Calculated properties

MoSe2 multilayer with 3 layers ordered AbA, CaC, AbA from bottom to top, stacking listed bottom to top, anions in uppercase, symmetric dual-gate doping, electronic temperature 300 K, fixed atomic positions by r²SCAN+rVV10 (remark: not checked against measurements; rough if the carriers fill a light pocket) => E_F − E_V at p = 3×10¹³ cm⁻² -66 meV, E_F − E_V at p = 1×10¹³ cm⁻² -9 meV, E_F − E_V at p = 0.3×10¹³ cm⁻² 31 meV, E_F − E_C at n = 0.3×10¹³ cm⁻² -72 meV, E_F − E_C at n = 1×10¹³ cm⁻² -39 meV, E_F − E_C at n = 3×10¹³ cm⁻² -7 meV
a 3-layer stack of H-MoTe2 in AbA BcB CaC stacking, sites lettered from the bottom, anions in capitals, doped by two symmetric gates, carriers at 300 K, atoms held fixed by rev-vdW-DF2 with spin-orbit coupling (remark: not checked against measurements; rough if the carriers fill a light pocket) => E_F − E_V at p = 3×10¹³ cm⁻² -34 meV, E_F − E_V at p = 1×10¹³ cm⁻² 0 meV, E_F − E_V at p = 0.3×10¹³ cm⁻² 31 meV, E_F − E_C at n = 0.3×10¹³ cm⁻² -66 meV, E_F − E_C at n = 1×10¹³ cm⁻² -33 meV, E_F − E_C at n = 3×10¹³ cm⁻² 2 meV